Computed values

Compound	Case	Functional	Remark	Average interatomic distance in the bonds that stretch [Å]	Cartesian force constant of the bonded pair projected onto the bond axis [eV/Å²]
OH-terminated α-cristobalite SiO2(101) with 4.9 single Si-OH groups per nm²	band of the Si-O stretch of OH bonded to Hf and Si (one mode per cell) at the reacting site after the step O-Hf(NEtMe)(OH)2* + H2O → O-Hf(OH)3* + HNEtMe (earlier: Hf(NEtMe)4 binds at O-H and loses NEtMe as HNEtMe, then H2O replaces the grafted group's NEtMe with OH, releasing HNEtMe (twice)), 1.6 nm² cell	r2SCAN+rVV10	the product may have lower forms	1.668	19.9